When LaCoN3 (space group C2/m) is calculated with r²SCAN, the shear modulus is 22 GPa and the Young's modulus is 61 GPa. We ran r2SCAN+rVV10 on Cs2AuBr5 (space group I4mm) and found that its shear modulus is 6 GPa and its Young's modulus is 15 GPa.